Simulation summary

- amorphous SiO2 slab with 4.1 Si-bound CH3 groups per nm² of surface, etch step (*O)3Si(CH3) + H2O(g) → (*O)2Si(CH3)(OH) + *OH (H2O breaking the Si-O back bond), initial d(Si-O) = 1.62, 1.64, 1.67 Å and d(Si-C) = 1.85 Å at the reacting Si, 1.62 Å bond broken, cell area 1.45 nm²: transition-state theory on HSE06-D3(BJ)//r2SCAN+rVV10 with a ωB97M-V cluster correction (remark: r2SCAN+rVV10 missed its lab check on barriers; may include the release of crowding strain; one patch of a glass that a learned potential made; one site of one small amorphous model) log10 reaction rate (s⁻¹ per free site, from gas, 1 Torr, 25 °C) -18.2, log10 reaction rate (s⁻¹ per free site, from gas, 1 Torr, 250 °C) -9.5, log10 reaction rate (s⁻¹ per free site, from gas, 1 Torr, 600 °C) -4.8, log base 10 of the per-second reaction rate constant of the adsorbed species at 25 °C -13.9, log base 10 of the per-second reaction rate constant of the adsorbed species at 250 °C -3.3, log base 10 of the per-second reaction rate constant of the adsorbed species at 600 °C 2.3
- Cl-terminated Si0.5Ge0.5(001)-(2×1), pseudomorphically strained to Si (−2.0%), reaction H(g) + Cl* → HCl(g) (abstraction by a radical) at a surface Si atom, 2.36 nm² surface cell: transition-state theory on rev-vdW-DF2//r2SCAN+rVV10 (remark: r2SCAN+rVV10 missed its lab check on barriers; one random arrangement of the alloy) base-10 logarithm of the per-site rate (s⁻¹, per free site) of barrier crossing from the gas at 1 Torr and 400 °C 5.3, base-10 logarithm of the per-site rate (s⁻¹, per free site) of barrier crossing from the gas at 1 Torr and 600 °C 5.5